| compound | case | method | remark | net growth per cycle of iridium at a deposition temperature of 100 °C [atoms/nm²] |
|---|---|---|---|---|
| two-step iridium thermal ALD on an Ir(111) substrate with an IrCl(CO)3–AlH3(N(CH3)3) pulse sequence | doses: 10 Pa for 2 s then 100 Pa for 10 s, with 5 s purges | a mean-field microkinetic model on r2SCAN+rVV10//rev-vdW-DF2 (worse than guessing on published processes) | this model missed its lab check; the model has no sink for the precursor's carbon, so any that stays limits growth; no growth of Ir, with solid Al2O3 favoured; that may be false, as this functional puts deposition too far uphill; not yet steady | 0.017 |